DFT results

crystal, space group, case, method, remark, surface energy per unit area [J/m2]
TlPb (11-20), R-3m, thickness t = 5.1 Å, SevenNet-0 (machine-learned potential), -, 0.17
MnAu4 (110), I4/m, thickness t = 9.1 Å, PBEsol, -, 1.42
Sn3SiGe2C6 (010), Cm, thickness t = 5.1 Å, PBE, -, 1.58
Au3Ag2 (001), Immm, thickness t = 21.5 Å, PBEsol, -, 1.17
FePtSi4 (11-20), R-3m, thickness t = 5.7 Å, PBE, doubtful: it includes the strain energy of another functional's geometry, 1.35
Li2TaNbO6 (010), Amm2, thickness t = 13.3 Å, PBE, -, 0.15
ZrTiN2 (10-10), R-3m, thickness t = 5.3 Å, RPBE, doubtful: it includes the strain energy of another functional's geometry, 2.51
Nb3Ga2 (100), P4/mbm, thickness t = 6.9 Å, PBEsol, doubtful: it includes the strain energy of another functional's geometry, 2.74